DFT results

vacancy-ordered double perovskite Cs2SnBr6 in Fm-3m, #225 by mBEEF -> volume 38.9 Å³/atom
InAl2GaP2Sb2 in Pm by DFT (r2SCAN) -> volume 25.9 Å³/atom